GGA-PBE gives SnGeO4 [Cmmm] a calculated smallest direct gap of 0.628 eV.
rVV10 gives a neutral germanium antisite on the platinum site in LT-PtTiGe (supercell of 24 atoms) (remark: doubtful: the moment doesn't fit the electron count, so bands are partly filled on this k-mesh) a net spin moment of the cell of 3.548 μB and a largest spin moment on one atom of 0.590 μB.
GGA-PBEsol gives the (0001) face of hcp Lu (8.0 Å thin film) a mean distance to the nearest neighbour of 3.301 Å, a distance between the film's outermost nuclei of 5.266 Å and a shortest distance between two atoms of 3.301 Å.
GGA-PBEsol predicts that germanium incorporated on the indium sublattice (site 1 of 5) in In5BN4P2 [P3m1] (1/15 substitution) has a lattice constant a of 3.526 Å, a lattice constant c of 17.87 Å, a mean distance from the doped site to its 3 nearest neighbours of 1.925 Å and a change in volume per atom of -1.086 %.